Computed values

When dissociative electron capture by gaseous SiH2FI to give SiH2F + I⁻ is calculated with r²SCAN-D4//ωB97X-D3(BJ) (remark: not checked against measurements), the 0 K thermochemical threshold energy is 0.21 eV.
When the gas-phase electron-impact dissociative ionization e + TiH2F2 → TiHF2⁺ + H + 2e is calculated with CCSD(T)//ωB97X-D3(BJ) (remark: not checked against measurements), the 0 K thermochemical threshold energy is 11.40 eV.
We ran PBE0-D3(BJ)//ωB97X-D3(BJ) on the gas-phase dissociative ionization e⁻ + SiEt(NMe2) → SiEt⁺ + NMe2 + 2 e⁻ (remark: not checked against measurements) and found that its 0 K thermochemical threshold energy is 10.65 eV.
When the gas-phase electron-impact dissociative ionization e + NbO2Br → NbOBr⁺ + O + 2e is calculated with ωB97M-V//ωB97X-D3(BJ) (remark: not checked against measurements), the 0 K thermochemical threshold energy is 14.42 eV.
When the gas-phase dissociative electron attachment e⁻ + HNEt2 → NEt2⁻ + H (parent molecule: diethylamine) is calculated with r²SCAN-D4//ωB97X-D3(BJ) (remark: not checked against measurements), the 0 K thermochemical threshold energy is 3.10 eV.
We ran r²SCAN-D4//ωB97X-D3(BJ) on electron-impact cracking of SbO2(OH) gas to SbO2⁺ + OH + 2e⁻ (remark: not checked against measurements; a ground state's spin is unsure) and found that its 0 K thermochemical threshold energy is 12.75 eV.
We ran PBE0-D3(BJ)//ωB97X-D3(BJ) on the gas-phase dissociative electron attachment e⁻ + ScCl2(NEtMe) → ScCl2 + NEtMe⁻ (remark: not checked against measurements) and found that its 0 K thermochemical threshold energy is 3.35 eV.
When dissociative electron capture by gaseous GeBr3 to give GeBr2 + Br⁻ is calculated with B2GP-PLYP-D3(BJ)//ωB97X-D3(BJ) (remark: not checked against measurements), the 0 K thermochemical threshold energy is -1.74 eV.